We ran r2SCAN with a full core hole on an O atom (of a hydroxyl; neighbours Ga at 1.93 Å (which has 4 O), In at 2.33 Å (6 O), In at 2.60 Å (6 O); H at 0.973 Å; 0.97 Å from the defect) at interstitial H (charge +1; as a hydroxyl; nearest metals Ga at 2.4 Å, Zn at 2.7 Å, In at 2.7 Å, Ga at 2.8 Å and In at 3.2 Å) in amorphous In-Ga-Zn oxide (In:Ga:Zn = 3:2:1) (1 eV broadening, energy scale calibrated to ZnO's measured peak) (remark: such values missed their lab check; a learned potential made the glass) and found that its oxygen K-edge photoabsorption onset (defined by σ reaching 0.25 Mb) is 533.83 eV, its center of gravity of the O K-edge absorption from 528 to 548 eV is 538.99 eV, its energy of the 1st of 4 peaks in the oxygen K-edge X-ray absorption spectrum is 535.6 eV, its energy position of oxygen K-edge XANES peak 2 of 4 is 537.8 eV, its photon energy at the 3rd of 4 O K-edge absorption maxima is 543.8 eV and its 4th peak energy in O K-XANES (of 4 peaks) is 546.3 eV.

We ran GGA-PBEsol on bulk diffusion of P in Cu (remark: the same calculation in r2SCAN missed its lab check) and found that its E_m(P_Cu–V_Cu) is 0.63 eV and its migration barrier of the P interstitial or interstitialcy is 0.64 eV.

We ran rev-vdW-DF2 on an ordered monolayer of the phosphonic acid C10H6F17O3P (R-PO(OH)2 → RPO3H* + H*, R = 1H,1H,2H,2H-perfluorodecyl, H* on a surface anion) on bare AlN(10-10) surface (molecules packed at 2.59 per nm², 2 to a cell) (remark: this kind of calculation missed its lab check; such tilts were far too large; protons moved, so the layer isn't quite the equation's product) and found that its average cant angle of the tails, measured from the surface normal is 50.5 degrees.

We ran rev-vdW-DF2 on an ordered monolayer of the thiol C6H6S (R-SH → RS* + ½ H2, R = phenyl) on unmodified titanium (0001) (molecules packed at 3.37 per nm², 1 to a cell) (remark: this kind of calculation missed its lab check; r2SCAN+rVV10's magnetism here may be an artefact; such tilts were far too large; a ring has leant over, and binds through its carbons; without spin, though the layer may be magnetic) and found that its tilt angle of the tails relative to the surface normal is 67 degrees.

When InSb (F-43m) with Y on 3.12% of the In sites (4.5×10²⁰ cm⁻³) (periodic array of neutral dopants, at the undoped r2SCAN+rVV10 lattice, no spin-orbit coupling) is calculated with TASK on r2SCAN geometries (remark: not checked against measurements), the dopant-induced VB edge shift (host-core reference) is -0.066 eV, the fraction of spectral weight preserved at the valence band edge is 97 %, the proportion of the VBM wavefunction residing on Y is 2.0 %, the CBM energy of the doped crystal relative to the pristine CBM, after alignment at the host cores is 0.089 eV, the spectral weight P_Km(k) of the conduction band edge state is 91 % and the percentage contribution of yttrium to the conduction band minimum (CBM) is 0.2 %.

When Al(B)–B(N) in hexagonal BN (at the measured lattice, charge -1, spin 1/2, about Cs symmetry, nucleus: B with 2 N at 1.46 Å and 1 B at 1.62 Å, 1.62 Å from the atom with the most spin, mean of 2 alike) is calculated with DD-PBE0 on HSE06 geometries, the a_iso(¹¹B) is -18.7 MHz, the dipolar hyperfine coupling T of ¹¹B (A∥ = a_iso + 2T) is 4.39 MHz, the ¹¹B nuclear quadrupole coupling eQV_zz/h is 4.34 MHz and the net spin within the atom's Voronoi cell is 0.047 electrons.

We ran rev-vdW-DF2//r2SCAN+rVV10 on the reaction H2O → OH* + H* (dissociative adsorption) on bare TiN(100) surface (slab model with a 1.16 nm² lateral cell) (remark: r2SCAN+rVV10 missed its lab check on barriers; its electronic state is in doubt) and found that its activation energy from the adsorbed state is 0.42 eV, its saddle-point energy relative to the separated reactants is -0.19 eV and its backward reaction barrier is 0.21 eV.

When N(O)–Hᵢ in InGaZnO₄ [P2/m] (ordered-cation cell, O site, neighbours 2 Ga + 2 Zn, d_avg = 2.03 Å, M = 1 μB (q = +3), M = 0 μB (q = +2), metastable at q = +2) is calculated with HSE (remark: one charge is never the lowest (negative U); the pair isn't bound at some charges), the mass-weighted atomic displacement between the relaxed +3 and +2 charge states is 3.32 amu^½ Å and the largest single-atom relaxation between charge states +3 and +2 is 0.25 Å.

When the reaction Ti-O + NH3 → Ti-NH2 + H-O of one molecule with one Ti-O bond in vitreous SrTiO₃ (one representative bond, r = 1.83 Å, attacked atom Ti (neighbors O ×5), leaving atom O (neighbors Ti ×2, Sr ×2, angles to the bond 90°/94°/129°)) is calculated with PBE0-D3(BJ) on r2SCAN+rVV10 geometries (remark: a learned potential made the glass), the calculated Γ-point band gap of the cell before the molecule is introduced is 5.65 eV and the calculated supercell band gap at Γ with the unreacted molecule nearby is 5.61 eV.

When an O atom (of a hydroxyl; neighbours In at 2.28 Å (which has 6 O), In at 2.41 Å (6 O), In at 2.48 Å (6 O); H at 0.965 Å; 0.97 Å from the defect) at interstitial H (charge +1; as a hydroxyl; nearest metals In at 2.7 Å, Zn at 2.7 Å, Zn at 2.8 Å, In at 2.8 Å and In at 2.9 Å) in non-crystalline In–Ga–Zn oxide with [In]:[Ga]:[Zn] = 4:1:1 is calculated with LAK on r2SCAN geometries (remark: such values missed their lab check; a learned potential made the glass), the oxygen-17 quadrupolar coupling C_Q is -7.06 MHz and the EFG asymmetry parameter η is 0.43.

When the aqueous reaction with reactants NH₂OH and Si(SiH₃)₄ and products Si(ONH₂)(SiH₃)₃ and SiH₄ (1 M in pure H2O, no dissociation, no explicit solvent waters) is calculated with DLPNO-CCSD(T)/CBS//B3LYP-D4 plus ωB97M-V/SMD solvation (remark: checked against only a few measurements), the ΔG at 25 °C is -37.4 kJ mol⁻¹.

When the recoil ejection of MoH from the surface of clean Mo(110) surface after addition of 3.6 H/nm² (single trajectory, E_recoil = 8.011 eV, whole-group kick of MoH (shared ligands counted) outward along the normal, 10 Mo-Mo + 2 H-Mo anchoring bonds, Mo depth 1.07 Å below the highest atom, 0.84 nm² cell at 0 K, departing fragment = kicked atoms + attached ligands − anything broken off) is calculated with r2SCAN molecular dynamics, the E_⊥ of the departing fragment at 143.49 fs is 0.80 eV, the E_⊥ of the departing fragment at 189.5 fs is 0.44 eV and the E_⊥ of the departing fragment at 242.23 fs is 0.31 eV.

We ran RPBE//rev-vdW-DF2 on the reaction IrCp(CO)2* + O* → Ir(CO)2* + cyclo[CH(O)CHCHCHCH]* on Ir(211) precovered with 7.7 O per nm² (slab area 1.82 × 10⁻¹⁴ cm² per cell) (remark: a lower path, on which other bonds change too, may exist; only an estimate, as no saddle converged; the clean surface's cell may differ in width; the clean surface's value is doubtful) and found that its TS energy shift, covered minus clean surface, gas-referenced is 4.62 eV.

When an O atom (in C11H20O2; bonded to H and C; donating an H bond to O) of reacted 2,2,6,6-tetramethyl-3,5-heptanedione (enol) (turned into C12H23O2 (with CH3 from the slab, on Si)) on amorphous SiO₂ terminated with 2.1 OSiMe3 and 2.1 OH per nm² (0.69 nm⁻² coverage) is calculated with PBEsol ΔSCF on r2SCAN+rVV10 geometries (remark: its lab check passed, but had no case like this; one small patch, and a learned potential made the glass; the surface is metastable, as it has a lower form; other products may be lower), the E_B(O 1s) (adsorbate-free surface E_vac = 0, calibrated to one experimental line) is 537.38 eV and the binding energy offset of the oxygen 1s photoemission peak from the substrate's own peak is -0.16 eV.

We ran r2SCAN+rVV10 on one Ar atom in vitreous SnO₂ (static geometry at the minimum-energy site of one simulation cell, centre 1.42 Å from the closest atom of the guest-free glass, closest contact Ar···O = 2.47 Å) (remark: a learned potential made the glass; bonds of the glass change) and found that its rigid-host harmonic ω_max of the guest is 310 cm⁻¹, its ω_harm of the guest (2nd highest mode, fixed host) is 170 cm⁻¹ and its harmonic vibrational frequency of the guest's 3rd highest mode with the glass atoms frozen is 140 cm⁻¹.

When SiGe (F-43m) with V on 3.12% of the Si sites (7.3×10²⁰ cm⁻³) (ordered alloy, periodic array of neutral dopants, at the undoped r2SCAN lattice, no spin-orbit coupling) is calculated with r²SCAN (remark: not checked against measurements), the Ē(V d, majority spin, VB) − E_VBM is -0.47 eV, the bottom of the majority-spin V d level in the valence band (above the valence band edge) is -1.21 eV, the vanadium d band top in the valence band, majority spin, above the valence band edge is -0.17 eV, the filling of the valence-band majority-spin V d level is 99 % and the share on V of the majority-spin V d level in the valence band is 59 %.

We ran r2SCAN on r2SCAN+rVV10 geometries on a C atom (bonded to N and 3 C) of intact adsorbed Ta(NtBu)(NEt2)3 on bare NiSi(010), in the setting Pnma, whose b is the shortest axis (coverage 0.44 per nm²) (remark: the thin slab distorts; the surface is metastable, as it has a lower form; the hole is probably overscreened in this small cell; a charge-transfer final state, so the main line may lie higher) and found that its net Bader charge of the core-ionized carbon atom, core-hole charge included is -0.64 e and its Bader electrons gained by the adsorbate upon core-hole creation (overestimates the charge transfer) is 0.48.

We ran HSE on a-Ga-Zn-O (Ga:Zn = 5:1) containing an O_i defect (mean over 4 sites with 3 Ga around the defect's anion) (remark: a learned potential made the glass; not checked against measurements; a lower hop is often missed) and found that its lowest single-hop barrier (charge -2, the spare oxide ion moves on) is 1.10 eV.

We ran r²SCAN on a vacancy of O next to interstitial H in monoclinic HfO2 [P21/c] (on the O site with 4 Hf neighbours at a mean 2.20 Å, net spin 1 μB at charge 0 and 0 μB at charge -1, in a metastable form at charge 0) (remark: one charge is never the lowest (negative U)) and found that its mass-weighted atomic displacement between the relaxed 0 and -1 charge states is 4.22 amu^½ Å and its largest single-atom relaxation between charge states 0 and -1 is 1.49 Å.

When SiH₃* on Si-terminated Mo₃Si(110) precovered with 8.9 Si*/nm² (slab area 1.35 × 10⁻¹⁴ cm² per cell) is calculated with optB88-vdW//rev-vdW-DF2 (remark: the same calculation in rev-vdW-DF2 missed its lab check on clean surfaces), the formation energy with SiH₄(g) and H₂(g) as reference states is -0.75 eV and the change in adsorption energy relative to the clean surface (positive = weaker binding) is 0.24 eV.

We ran ωB97X-D3(BJ) on the transition state of the gas-phase protolysis SiF2(CH3)(N(CH3)2) + HF → SiF3N(CH3)2 + CH4 (on the singlet potential energy surface) and found that its length of the forming H–C bond is 1.34 Å and its forming-bond H-C Mayer BO is 0.44.

We ran rev-vdW-DF2 on an ordered monolayer of the phosphonic acid C11H23O3P (R-PO(OH)2 → RPO3H* + H*, R = undec-10-enyl, H* on a surface anion) on clean wurtzite ZnO(10-10) (molecules packed at 3.98 per nm², 2 to a cell) (remark: this kind of calculation missed its lab check; a proton has passed between the heads, so the equation gives their average form) and found that its z_max(molecules) − z_max(uncoated surface), excluding H atoms is 13.0 Å.

We ran harmonic transition-state theory on RPBE//rev-vdW-DF2 on the reaction Pt(CH3)3(Cp)* + H* → Pt(CH3)3* + CpH* on Si-terminated PtSi(011) (axes b < a < c) precovered with 2.5 H per nm² (slab area 1.58 × 10⁻¹⁴ cm² per cell) (remark: the path may rise further; only an estimate, as no saddle converged; may be too fast, as any rise to the separated fragments isn't counted) and found that its log10 of the forward reaction rate per site in s⁻¹ at unit coverages and 200 °C is -1.2, its log10 of the forward reaction rate per site in s⁻¹ at unit coverages and 300 °C is 1.2 and its log10 of the forward reaction rate per site in s⁻¹ at unit coverages and 400 °C is 2.8.

When HfC [Fm-3m] (in tension along [111], other stresses relaxed) is calculated with GGA-PBEsol, the true stress at 15% tensile strain is 56.5 GPa.